Simulation summary

[hybrid DFT (HSE06)] Tl3AgI4 [I-43m]: calculated least direct gap = 2.37 eV
[RPBE against the same mixture] Ba1 Ru2 Sb2 [I4/mmm], compare: mixture: energy in RPBE above the mixture of its competing phases = 60 meV per atom